Calculated properties

* c-boron nitride, point defect As_B, neutral charge state: r²SCAN + T-matrix (remark: not checked against measurements) lowest resonant phonon-scattering frequency, sharp or broad, from the scattering phase shifts 6.7 THz
* zinc-blende gallium arsenide (F-43m, cubic), point defect B_As, q = -2: HSE06 (partly with r²SCAN force constants) + T-matrix (remark: not checked against measurements; the defect's scattering is probably a little low; a charged defect's resonance can depend on the cell's size) lowest resonant phonon-scattering frequency, sharp or broad, from the scattering phase shifts 3.6 THz
* 4H-SiC (P63mc), V on C's site, 4H polytype, quasi-cubic (k) C site, charge +3, V relaxed off the site, like an interstitial beside a vacancy: HSE06 (partly with r²SCAN force constants) + T-matrix (remark: not checked against measurements; the defect's scattering is probably a little low; a charged defect's resonance can depend on the cell's size; from a small supercell, whose images affect the defect strongly) lowest resonant phonon-scattering frequency, sharp or broad, from the scattering phase shifts 4.4 THz
* alpha-gallium nitride, point defect H_i, q = +1: HSE06 (partly with r²SCAN force constants) + T-matrix (remark: not checked against measurements; the defect's scattering is probably a little low; a charged defect's resonance can depend on the cell's size; rough, as an atom is too loosely held to be harmonic) lowest resonant phonon-scattering frequency, sharp or broad, from the scattering phase shifts 2.7 THz